parallel bilayer of H-WTe2 on HfS2 in AbC CaC stacking, sites labeled bottom to top, uppercase for anions and lowercase for cations, strained to the same lattice parameter by optB86b-vdW (remark: not checked against measurements; rough, as the gap is nearly or fully closed; sensitive to the choice of valence shells) → energy relative to AbC AbA stacking 80.54 meV per unit cell, interlayer spacing d (between the facing atomic planes) 3.780 angstrom